DFT results

Task: estimate the r2SCAN result for the (103) surface of tetragonal UFe2Si2 (I4/mmm) (terminated by Fe over Si).
Answer: surface formation energy 1.60 J m-2

Task: estimate the r2SCAN result for the (001) surface of tetragonal Ba2NbO4 (I4/mmm) (terminated by O over Ba).
Answer: surface formation energy 0.49 J m-2